DFT results

the reaction Cu(hfac)* + O* → Cu(CF3C(O)CC(CF3)O)* + OH* on Cu(111) (hfac: hexafluoroacetylacetonate) was studied in rev-vdW-DF2, where its dTS(C-H), breaking bond equals 1.61 Å, its H-O separation at the saddle point for the nascent bond equals 1.11 Å, its transition-state imaginary-mode wavenumber with immobile slab atoms, sign dropped equals 437 cm⁻¹, its net Bader charge on the adsorbate in the activated complex equals -1.28 e and its ZPE difference between transition state and initial state equals -0.18 eV.
Within DFT-HSE06, Fe incorporated on the Si sublattice (Fe(Si)) in 4H-SiC (lowest-energy structure taken separately for each charge) (remark: not checked against measurements) is found to have an algebraically smallest eigenvalue of Pij, the elastic dipole tensor, in the 0 charge state (positive if the crystal expands) of -0.8 eV, a middle principal value of the elastic dipole tensor Pij at q = 0 (positive = expands the crystal) of 7.2 eV and a highest principal component of the elastic dipole tensor, P_max (charge state 0, positive for expansion of the host) of 7.7 eV.
A Zn atom (bonded to 4 O; 2.66 Å from the defect) at interstitial H (charge +1; as a hydroxyl; nearest metals Zn at 2.6 Å, Zn at 2.7 Å, Zn at 2.8 Å, Zn at 3.0 Å and Zn at 3.0 Å) in amorphous Ga-Zn-O with Ga:Zn = 1:5 was studied in DFT-r2SCAN (remark: such values missed their lab check; a learned potential made the glass; includes a lasting rearrangement of the glass), where its zinc-67 quadrupolar coupling C_Q equals 17.1 MHz and its η (EFG) equals 0.47.
The reaction H* + H* → H2(g) (recombinative desorption) at the two atoms of one dimer (Si-H and Ge-H) on Si(001)-(2×1) with no spectator adsorbates around the reaction site (lateral cell area of 2.36 nm²) was studied in HSE06-D3(BJ)//r2SCAN+rVV10 (remark: not checked against measurements; other bonds change too; the surface rearranged as it relaxed), where its net reaction energy to the desorbed, separated products equals 1.62 eV, its E_rxn, adsorbed final state, no desorption equals 1.51 eV and its energy of desorption of the gaseous product equals 0.11 eV.